Computed values

ScIr4Ge2 in P4_2/mnm, tetragonal, 193Ir Mössbauer spectrum | DFT (r2SCAN) | quadrupole splitting (QS) at the Ir site -2.18 mm/s | main component V_zz of the EFG tensor at Ir -13.7 ×10²¹ V/m² | EFG asymmetry parameter η at the Ir site 0.43
Sr2Pt3AuAs4 in P-4m2 | DFT (r2SCAN) | Au NQCC (absolute value) 38.0 MHz | highest-frequency Au NQR line 19.0 MHz
Mg3Pd2Au in P4/mmm, tetragonal | DFT (r2SCAN) | main component V_zz of the EFG tensor at Au -1.14 ×10²¹ V/m² | EFG asymmetry parameter η at the Au site 0.00
HfIrPdGa in I-4m2, tetragonal | DFT (r2SCAN) | main component V_zz of the EFG tensor at Hf -7.23 ×10²¹ V/m² | Hf NQCC (absolute value) 589 MHz | highest-frequency Hf NQR line 126 MHz | main component V_zz of the EFG tensor at Ir -12.7 ×10²¹ V/m² | EFG asymmetry parameter η at the Ir site 0.00
Ti3W(PO4)6 in R3, rhombohedral, substitutional C on the O site, 9b position, fractional coordinates 0.18, 0.72, 0.83, optimal growth conditions for forming the defect | r2SCAN with HSE06 band edges (remark: further charges may be stable) | formation energy at the VBM for charge state +4 -2.56 eV | formation energy at the VBM for charge state +3 -1.16 eV
non-crystalline Se-Te-In (24 at.% Te and 7 at.% In, balance Se) | r2SCAN+rVV10 | formation energy per atom (E_form) -0.017 eV atom⁻¹
Se2S in P1, triclinic, absolute temperature 300 K | r2SCAN+rVV10 | cubic anharmonicity of the forces at classical thermal amplitudes as a percentage of the harmonic term 20 | percent of heat-carrying phonon scattering due to four-phonon processes 21 | percentage contribution of tunneling to thermal conductivity 17
Ag3Te2S in Cmcm, orthorhombic | r2SCAN+rVV10 | T_lum (film thickness 10 nm) 59 %
MnI2 in P-3m1, trigonal | r2SCAN0 | spin moment of manganese 4.68 μB [experiment: ordered moment 4.6 μB (CdI2 type, for Mn, helimagnetic phase)]
ordered In0.25Ga0.75N in Cm, monoclinic, N interstitial | r2SCAN with HSE06 band edges | (3+/2+) triple donor level above the valence band 0.12 eV | (3+/2+) triple donor level below the conduction band 2.06 eV | (2+/+) double donor level above the valence band 0.38 eV
CuGaS2 (110) grown on Si3Ge (112) [diamond structure (110)] | r2SCAN+rVV10 (remark: not checked against measurements) | CBO (film relative to the substrate) 0.42 eV
Ag2Zr(SeO3)2F2 in Cmce, orthorhombic, substitutional vanadium on the Zr site | r2SCAN with HSE06 band edges | zero-phonon transition energy for electron capture by the q = 0 defect 2.18 eV | relaxation energy E_rel (electron capture, initial charge 0) 1.12 eV | average phonon energy for electron capture in charge state 0 56 meV | classical electron capture barrier ΔE_b (initial charge 0) 0.25 eV | PL peak position for radiative electron capture by the 0 charge state 1.06 eV | FWHM at room temperature of the luminescence from electron capture by a centre of charge 0 0.66 eV
FeOF in P21/c | r2SCAN with spin–orbit coupling | magnetocrystalline anisotropy coefficient 0.66 MJ/m³ | magnetocrystalline anisotropy (MCA) 0.14 meV per magnetic atom
Ca3Ir4Ge13 in Pm-3n, cubic | DFT (r2SCAN) | main component V_zz of the EFG tensor at Ir 8.86 ×10²¹ V/m² | EFG asymmetry parameter η at the Ir site 0.00
SrAuSi3 in I4mm, tetragonal | DFT (r2SCAN) | main component V_zz of the EFG tensor at Au -6.24 ×10²¹ V/m² | EFG asymmetry parameter η at the Au site 0.00
TiVMnCo in P4mm | r2SCAN with spin–orbit coupling | Mn orbital magnetic moment (spin quantization axis along a) 0.006 μB
HfPt4Cu3 in I4/mmm, tetragonal | DFT (r2SCAN) | main component V_zz of the EFG tensor at Hf -13.8 ×10²¹ V/m² | Hf NQCC (absolute value) 1125 MHz | highest-frequency Hf NQR line 241 MHz | main component V_zz of the EFG tensor at Pt 17.1 ×10²¹ V/m² | EFG asymmetry parameter η at the Pt site 0.21
Li3Er2BiS6 in C2/m, monoclinic | hybrid DFT (HSE06) (remark: 4f levels left out) | calculated E_gap with SO coupling 2.89 eV | calculated smallest same-k valence-to-conduction gap with SOC 3.03 eV
CaB2C6 in Fmm2, orthorhombic | r2SCAN shifted to the HSE06 gap | coefficient of direct absorption for 589 nm light 24 per μm
Ba3Sr3Sb2P4 in P-62m, hexagonal | r2SCAN+rVV10 shifted to the HSE06 gap | coefficient of direct absorption for 589 nm light 18 per μm | limiting efficiency of a 0.5-micrometre-thick solar cell based on the direct absorption spectrum 14.5 %
FeIr5 in P4/mmm, tetragonal | r2SCAN with spin–orbit coupling | Fe orbital moment for magnetization along [110] 0.095 μB
LaTiPt2Cu in I-4m2, tetragonal | DFT (r2SCAN) | main component V_zz of the EFG tensor at Pt -30.8 ×10²¹ V/m²
Y2CoFeO6 in C2/m, monoclinic | r2SCAN+U | O 2p orbital occupancy per atom 5.0 | oxygen 2p band centre (filled states only, valence band top at zero) -2.97 eV
K2Zn(H2P2O7)2·2H2O in P-1, interstitial H, in the growth that favours it most | r2SCAN with HSE06 band edges | formation energy at the VBM for charge state -1 5.91 eV